Simulation summary

[HSE06] interfacial Ge migration in Si(001)/SiO2 (model A, path O-Si⁴⁺-O, site 17, Si-O-Si angles 142°, 165°): migration barrier = 0.85 eV
[HSE06] elementary oxygen diffusion step along O–Si(IV)–O around site 60 (130° and 141° Si–O–Si bridges) in amorphous SiO2 sample B: migration barrier = 2.46 eV
[r2SCAN (VASP, on a learned potential's structure, mesh: 2)] Ga migration along the Si⁰–Si³⁺–O path at the Si(110)/SiO2 interface (model A, entry 34, Si–Si = 2.42 Å, Si–O–Si = 143°): migration barrier = 1.70 eV
[r2SCAN (VASP, relaxed, force limit: 0.015)] B hopping along Si⁰-Si³⁺-O at a Si(110)/SiO2 interface, model A (entry 34: Si-Si 2.42 Å, Si-O-Si 143°) at -1.2% strain: migration barrier = 1.85 eV
[HSE06 (VASP, on a learned potential's structure, mesh: 2)] As migration along the Si⁰–Si²⁺–O path at a rough Si(001)/SiO2 interface (entry 27, Si–Si bond length 2.45 Å, Si–O–Si bond angle 142°): migration barrier = 2.04 eV
[r2SCAN (VASP, on a learned potential's structure)] Si migration along O-Si⁴⁺-O at the Si(001)/SiO2 interface under -0.3% strain (model A, around site 17, Si-O-Si angles 142° and 165°): migration barrier = 0.35 eV
[HSE06 (VASP, on relaxed structures, mesh: 1, repeats: 2x2x1)] Na moving from one O to the next past their shared Si⁴⁺ in model A of non-crystalline SiO2 (around site 90, with Si-O-Si angles of 141° and 158°): migration barrier = 0.85 eV
[HSE06 (VASP, on a learned potential's structure)] C migration along the Si⁰–Si³⁺–O path at the Si(110)/SiO2 interface (model A, entry 62, Si–Si = 2.34 Å, Si–O–Si = 150°): migration barrier = 4.45 eV
[HSE06] O→Si⁴⁺→O hop of F around site 33 in a-SiO2 model E (net charge -1, Si-O-Si bond angles of 121° and 164°): migration barrier = 2.36 eV
[r2SCAN (CP2K, relaxed)] P moving from one O to the next past their shared Si⁴⁺ in model A of non-crystalline SiO2 (around site 79, with Si-O-Si angles of 137° and 138°): migration barrier = 1.23 eV
[HSE06 (VASP, on relaxed structures, force limit: 0.02, spin orbit: False)] P diffusion hop via O-Ge-O, with Ge on the Si⁴⁺ site, in SiO2/Si(001) interface model A (around site 28, ∠Si-O-Si = 148° and 148°): migration barrier = 1.61 eV